| Compound | Space group | Case | Method | Remark | Result |
|---|---|---|---|---|---|
| orthorhombic Hg3 S1 Se2 | Cmc21 | (100) surface, film 19.2 angstroms in thickness | rev-vdW-DF2 | - | E_vac − E_CBM 5.35 eV |
| monoclinic Au5 Ta1 | C2/m | (110) surface, film 11.1 angstroms in thickness | optPBE-vdW | - | workfunction 5.17 eV |
| tetragonal Al4 In1 P1 Sb4 | I-4 | Se replacing Sb, 1 out of 12 | r2SCAN meta-GGA | - | cell length a 9.597 angstrom; lattice parameter c 6.086 angstrom; average nearest-neighbor distance at the 4-coordinate dopant site 2.648 angstrom; lattice volume change on a per-atom basis -0.967 % |
| tetragonal Al1 Cu1 Pt2 | P4/mmm | Ca replacing Pt, 1 out of 16 | SevenNet-0 (machine-learned potential) | - | substitution energy E_sub 0.74 eV |
| rhombohedral Au6 Ba2 Mg1 Si1 | R-3m | - | GGA-PBEsol | - | G_H 20.61 GPa; isotropic Young's modulus in the Voigt–Reuss–Hill (VRH) scheme 56.32 GPa; c11 115.0 GPa; c12 54.33 GPa; c13 54.00 GPa; c33 84.38 GPa |
| hexagonal Ni1 P2 W1 | P63/mmc | (10-10) surface, film 11.5 angstroms in thickness | DFT-LDA | - | workfunction 5.09 eV |
| trigonal Fe1 H6 Mg1 Rb2 | P-3m1 | (11-20) surface, film 9.0 angstroms in thickness | LAK | - | ionisation energy 2.79 eV |
| rhombohedral Bi3 S4 | R-3m | I replacing S (3-fold site), 1 out of 16 | DFT-LDA | - | substitution energy E_sub 0.21 eV |
| cubic C1 Hf2 Rh6 | Fm-3m | neutral C vacancy defect, periodic cell with 36 atoms | GGA-PBEsol | - | electronic density of states near the Fermi level (within about 0.4 eV) 0.609 states/eV per atom |
| tetragonal Mo1 Zr5 | P4/mmm | (110) surface, film 4.7 angstroms in thickness | r2SCAN meta-GGA | - | surface formation energy 1.51 J/m² |
| monoclinic Au1 Br1 Cl3 Na5 | Cm | - | SOGGA | - | energy relative to the composition-weighted average of Na5AuCl4 and Na5AuBr4 in their C2/m forms 1.974 meV per atom |
| tetragonal Al1 Rh5 Ti4 | P4/mmm | (110) surface, film 4.1 angstroms in thickness | HSE06 hybrid DFT | doubtful: it includes the strain energy of another functional's geometry | surface formation energy 2.08 J/m² |
| hexagonal Cu3 Ga2 Y1 | P63/mmc | - | HSE06 hybrid DFT | - | electronic density of states near the Fermi level (within about 0.4 eV) 0.350 states/eV per atom |
| tetragonal Cu1 Ni1 Sc1 | I4mm | (110) surface, film 11.3 angstroms in thickness | HSE06 hybrid DFT | - | calculated bandgap energy 0.00 eV |
| orthorhombic Ag3AsS4 (silver thioarsenate) | Pmn21 | Ta replacing Ag (site 2 of 2), 1 out of 12 | HISS | doubtful | calculated largest gap near E_F 0.919 eV |
| trigonal As1 Hg1 Sb1 | P3m1 | Bi replacing Sb, 1 out of 9 | HSE06 hybrid DFT | doubtful: it relaxed to a cell whose proportions differ from the given one's by over 8% | electronic density of states near the Fermi level (within about 0.4 eV) 0.220 states/eV per atom |
| tetragonal Ge1 O4 U1 | I41/a | neutral Ge vacancy defect, periodic cell with 24 atoms | r2SCAN meta-GGA | - | net spin magnetic moment per cell 4 Bohr magnetons; maximum local spin moment 1.100 Bohr magnetons |
| orthorhombic Co1 La3 | Pnma | (001) surface, film 9.7 angstroms in thickness | r²SCAN+rVV10 | - | surface formation energy 1.09 J/m² |
| tetragonal Ca1 Rh1 Si1 | P4/nmm | In replacing Si, 1 out of 8 | DFT-LDA | - | electronic density of states near the Fermi level (within about 0.4 eV) 0.531 states/eV per atom |
| delafossite CuFeO2 | R-3m | Mn substituting for Fe, 1 in 7 | r2SCAN meta-GGA | - | electronic density of states near the Fermi level (within about 0.4 eV) 0.330 states/eV per atom; degree of spin polarisation around E_F -91.32 %; net spin magnetic moment per cell 32 Bohr magnetons; maximum local spin moment 4.036 Bohr magnetons |
| Al3InSbTe3 | Immm | - | r2SCAN meta-GGA | - | ΔE_f -0.20 eV per atom |
| Au2Ag4InSn3 | Amm2 | - | vdW-DF3-opt2 | doubtful: it includes the strain energy of another functional's geometry | energy relative to the composition-weighted average of AuAg2In2 and AuAg2Sn2 in their I4mm forms 3.800 meV per atom |
| orthorhombic Al1 Ca4 Cu3 | Pmm2 | - | HSE06 hybrid DFT | - | electronic density of states near the Fermi level (within about 0.4 eV) 0.536 states/eV per atom |
| orthorhombic Ag1 Ba2 Cu1 | Pmc21 | - | BEEF-vdW | - | electronic density of states near the Fermi level (within about 0.4 eV) 0.712 states/eV per atom |